Simulation summary

At the LC-ωPBE-D3(BJ)/SMD//B3LYP-D4 level, the cleavage of the Ge–O bond of the germanium silicate cluster model GeF<sub>3</sub>-OSi(OH)<sub>3</sub> by HF<sub>2</sub>⁻ in water (3 extra explicit H2O, [etchant] = 1 M, associative pathway) (remark: this method missed its lab check) shows a free-energy difference at 25 °C (first intermediate, an adduct, minus separated reactants) of -56.5 kJ mol⁻¹, a Gibbs free energy of TS2 (Ge–O bond formation) relative to the separated reactants at 25 °C of -40.1 kJ mol⁻¹, a relative Gibbs energy of the adduct INT2 (25 °C, separated reactants as zero) of -72.8 kJ mol⁻¹, a G(TS3, 3 H transfers) − ΣG(isolated reactants) at 25 °C of -60.8 kJ mol⁻¹, a relative free energy ΔG of the adduct INT3 at 25 °C with the separated reactants as reference of -62.7 kJ mol⁻¹ and a free energy of the Ge–O bond-breaking transition state TS4 relative to the isolated reactants at 25 °C of -36.3 kJ mol⁻¹.
At the ωB97M-V/SMD//B3LYP-D4 level, Ge–Ge bond scission by HF<sub>2</sub>⁻ in water for the germanium model cluster Ge(GeH<sub>3</sub>)(OH)<sub>2</sub>–GeH<sub>3</sub> (3 extra explicit H2O, [etchant] = 1 M, associative pathway) (remark: this method missed its lab check) shows a free-energy difference at 25 °C (first intermediate, an adduct, minus separated reactants) of 34.5 kJ mol⁻¹, a Gibbs energy change from the separated reactants to transition state 2 (Ge–Ge bond scission) at 25 °C of 110.5 kJ mol⁻¹, a G(INT2) − G(separated reactants) at 25 °C (bond broken, new group on the center) of 104.5 kJ mol⁻¹ and a ΔG‡ for H transfer via TS3 measured from the separated reactants at 25 °C of 111.0 kJ mol⁻¹.
At the PBE0-D3(BJ)/SMD//B3LYP-D4 level, the reaction of the F⁻ anion with the silicon nitride model compound SiF<sub>3</sub>-N(SiH<sub>3</sub>)<sub>2</sub> to break the Si–N bond under aqueous conditions (2 extra explicit H2O, [etchant] = 1 M, associative pathway) (remark: this method missed its lab check) shows a free-energy difference at 25 °C (first intermediate, an adduct, minus separated reactants) of -39.2 kJ mol⁻¹, a Gibbs free energy of TS2 (Si–O bond formation) relative to the separated reactants at 25 °C of -9.6 kJ mol⁻¹, a relative Gibbs energy of the adduct INT2 (25 °C, separated reactants as zero) of -16.3 kJ mol⁻¹, a G(TS3, 2 H transfers) − ΣG(isolated reactants) at 25 °C of 12.1 kJ mol⁻¹, a relative free energy ΔG of the adduct INT3 at 25 °C with the separated reactants as reference of -36.1 kJ mol⁻¹ and a free energy of the Si–N bond-breaking transition state TS4 relative to the isolated reactants at 25 °C of -32.9 kJ mol⁻¹.
At the DLPNO-CCSD(T)/CBS//B3LYP-D4 plus ωB97M-V/SMD solvation level, the aqueous Si(SiH<sub>3</sub>)<sub>2</sub>(OH)-H + OH⁻ reaction (Si-H cleavage, Si cluster model) (3 extra explicit H2O, [etchant] = 1 M, associative pathway) (remark: this method missed its lab check) shows a free-energy difference at 25 °C (first intermediate, an adduct, minus separated reactants) of 18.5 kJ mol⁻¹ and a G(INT2) − G(separated reactants) at 25 °C (bond broken, new group on the center) of 36.3 kJ mol⁻¹.